Computed values

monoclinic ZrO2 in P21/c, Ta at the Zr position complexed with Sc at the Zr position, charge +1, spin 1/2, about C1 symmetry, nucleus: Zr with 7 O at 2.06 to 2.23 Å, 2.2 Å from the atom with the most spin / r2SCAN on HSE06 geometries (remark: the isotropic part is numerically unsure by about 3 MHz; the isotropic part lacks core polarization; in a test radical the isotropic part was over 25% off the all-electron value) / a_iso(⁹¹Zr) 9.09 MHz
HfZrO4 in Pc, N at the O position complexed with Ga at the Hf position, polar orthorhombic phase, Hf and Zr in alternate (001) planes, charge -1, spin 1/2, on the O site with 2 Hf and 1 Zr at a mean 2.11 Å, about C1 symmetry, nucleus: Zr with 6 O at 2.02 to 2.31 Å and 1 N at 2.25 Å, 2.25 Å from the atom with the most spin / r2SCAN on HSE06 geometries (remark: this charge is never the stable one; the isotropic part is numerically unsure by about 3 MHz; the isotropic part lacks core polarization; in a test radical the isotropic part was over 25% off the all-electron value) / a_iso(⁹¹Zr) 10.7 MHz
ZrSiO4 in I41/amd, F on O's site next to a vacancy of O, charge 0, spin 1/2, about Cs symmetry, nucleus: Zr with 6 O at 2.11 to 2.27 Å and 1 F at 2.28 Å, 3.07 Å from the atom with the most spin / PBEsol on HSE06 geometries (remark: hardly checked against measurements for such a metal; this charge is never the stable one; much of the isotropic part may be the PAW potential's error; the isotropic part is numerically unsure by about 3 MHz; the orbital term is left out, and may be large; the isotropic part lacks core polarization) / a_iso(⁹¹Zr) -45.1 MHz